Calculated properties

[HSE06 hybrid DFT] Fr8ZrTiTe8 [Amm2]: volume = 53.3 Å³/atom
[r2SCAN meta-GGA] YbFCl [#129], under an applied pressure of 6 GPa (remark: doubtful: two programs disagree under PBEsol): volume = 14.7 Å³/atom
[DFT-LDA] Ca4N2HBr [#166]: volume = 16.9 Å³/atom
[MACE-MPA-0 (machine-learned potential)] Mn14CrCo [P4/mmm], at 4 GPa: volume = 10.9 Å³/atom